Computed values

crystal, space group, system, theory, remark, result
cristobalite-like GeSe2, I-42d, interstitial B, HSE, the guest may have taken a host atom's site, "closest boron–selenium distance, charge state +2 2.02 Å; closest boron–selenium distance, charge state +1 2.01 Å"
triclinic Ge4 S1 Se3, "P1̄, No. 2", "substitutional B impurity at the Ge site (B_{Ge}), ordered-alloy cell, site 2i, Se coordination number 3, mean interatomic distance to these Se atoms 2.55 Å", r2SCAN+rVV10, -, "closest boron–selenium distance, charge state +1 1.95 Å; B off-site displacement, q = +1 1.19 Å; closest boron–selenium distance, charge state -1 2.07 Å; B off-site displacement, q = -1 0.59 Å"
orthorhombic antimony(III) selenide, -, "substitutional B impurity at the Sb site (B_{Sb}), Wyckoff 4c, CN = 6 (Se), d_avg = 2.95 Å", DD-RSH-CAM, -, "closest boron–selenium distance, charge state 0 1.96 Å; B off-site displacement, q = 0 1.30 Å; closest boron–selenium distance, charge state -2 1.92 Å; B off-site displacement, q = -2 1.78 Å"
wurtzite cadmium(II) selenide, -, substitutional B impurity at the Se site (B_{Se}), DD-RSH-CAM, -, "closest boron–selenium distance, charge state +3 1.98 Å; B off-site displacement, q = +3 2.85 Å; closest boron–cadmium distance, charge state 0 2.42 Å; B off-site displacement, q = 0 0.02 Å; closest boron–cadmium distance, charge state -1 2.28 Å; B off-site displacement, q = -1 0.04 Å"